Calculated properties

According to OFR2, a neutral W vacancy defect in tetragonal WNb3Ta4 (space group P4/mmm) (vs. pure elements, 32 atoms/cell) (remark: doubtful: it includes the strain energy of another functional's geometry) has a formation energy of 3.02 eV.

According to PBEsol+D3, neutral interstitial Ge in monoclinic Al2MgGeN4 (space group Pm) (vs. pure elements, 32 atoms/cell) (remark: doubtful: it includes the strain energy of another functional's geometry) has a formation energy of 7.81 eV.

At the r2SCAN meta-GGA level, neutral interstitial P in orthorhombic In8P7As (space group Pmmm) (vs. pure elements, 32 atoms/cell) shows a formation energy of 0.79 eV.

According to vdW-DF3-opt2, a neutral Nb vacancy defect in trigonal NbHfTe4 (space group P-3m1) (vs. pure elements, 24 atoms/cell) has a formation energy of 2.14 eV.

At the r2SCAN+rVV10 level, a neutral Rh vacancy defect in orthorhombic PtRh2Y5 (space group Fmmm) (vs. pure elements, 32 atoms/cell) shows a formation energy of 2.42 eV.

According to r2SCAN meta-GGA, the neutral H interstitial in tetragonal CuRh9Ti2 (space group P4/mmm) (vs. pure elements, 48 atoms/cell) has a formation energy of -0.05 eV.

According to DFT (PBEsol), a neutral Mg vacancy defect in tetragonal IrMg2Si2 (space group P4/mbm) (vs. pure elements, 40 atoms/cell) has a formation energy of 1.71 eV.

At the vdW-DF level, neutral interstitial Sb in hexagonal scandium antimonide (space group P6_3/mmc) (32-atom cell, Sb-rich growth conditions) (remark: doubtful: it includes the strain energy of another functional's geometry) shows a formation energy of 3.41 eV.

According to optB86b-vdW, a neutral S-on-Se antisite (site 3 of 4) in triclinic Ge8S3Se5 (space group P1) (vs. pure elements, 32 atoms/cell) (remark: doubtful: it includes the strain energy of another functional's geometry) has a formation energy of -0.32 eV.

According to r2SCAN+D3(BJ), a neutral S vacancy defect (site 4 of 5) in trigonal SnMo3S5Se3 (space group P3m1) (vs. pure elements, 36 atoms/cell) (remark: doubtful: the cells may differ in a second way, such as a distortion that only some of them made, so their differences needn't come from the stated change) has a formation energy of -0.72 eV.

At the HSE06 hybrid DFT level, a neutral Al vacancy defect in monoclinic AlGaBN3 (space group Cc) (vs. pure elements, 36 atoms/cell) shows a formation energy of 8.46 eV.

According to PET-MAD-S 1.6 (machine-learned potential), a neutral Nb vacancy defect in rhombohedral NbRuO4 (space group R-3m) (vs. pure elements, 24 atoms/cell) has a formation energy of 6.01 eV.

At the DFT (PBEsol) level, a neutral H vacancy defect in rhombohedral HNiOF (space group R3m) (vs. pure elements, 28 atoms/cell) shows a formation energy of 1.99 eV.

According to DFT (PBEsol), a neutral Al-on-Mg antisite (4-fold site) in rhombohedral Al3GaMg2O8 (space group R3m) (vs. pure elements, 56 atoms/cell) has a formation energy of 0.71 eV.

At the DFT (PBEsol) level, a neutral Y vacancy defect (next to 4 Cu and 8 Si) in orthorhombic CuYSi (space group Pmmm) (vs. pure elements, 24 atoms/cell) shows a formation energy of 4.61 eV.

According to r2SCAN+D3(BJ), a neutral Sb-on-As antisite in triclinic Y6As2SbBi3 (space group P-1) (vs. pure elements, 36 atoms/cell) has a formation energy of 0.80 eV.

At the r2SCAN+D3(BJ) level, a neutral Zn vacancy in Y3PdZn3Si2 (space group P31m) (27-atom cell, from the pure elements) shows a formation energy of 1.75 eV.

At the DFT (PBEsol) level, a neutral Bi vacancy defect in triclinic BiNiAsO5 (space group P-1) (vs. pure elements, 32 atoms/cell) shows a formation energy of 3.79 eV.

At the HSE06 hybrid DFT level, a neutral B interstitial in TaMo2RuGe8 (space group Pm) (24-atom cell, from the pure elements) (remark: doubtful: it includes the strain energy of another functional's geometry) shows a formation energy of 2.10 eV.

At the r2SCAN meta-GGA level, a neutral In vacancy defect in orthorhombic In2AgSr (space group Cmcm) (vs. pure elements, 32 atoms/cell) shows a formation energy of 1.20 eV.

According to PET-OMat-S (machine-learned potential), a neutral Au-on-La antisite in trigonal Zn6Au3La2 (space group P31m) (vs. pure elements, 33 atoms/cell) has a formation energy of 2.29 eV.

At the HSE06 hybrid DFT level, a neutral Al vacancy in La3Ga3Al (space group P-1) (28-atom cell, from the pure elements) (remark: doubtful: it includes the strain energy of another functional's geometry) shows a formation energy of 1.76 eV.

At the r2SCAN meta-GGA level, a neutral Nb vacancy defect (next to 8 Nb) in cubic Nb3Ti (space group Fm-3m) (32-atom cell, Ti-rich growth conditions) (remark: doubtful) shows a formation energy of 1.55 eV.

At the r2SCAN meta-GGA level, a neutral La vacancy defect in hexagonal lanthanum yttrium oxide (space group P-6m2) (vs. pure elements, 30 atoms/cell) shows a formation energy of 11.28 eV.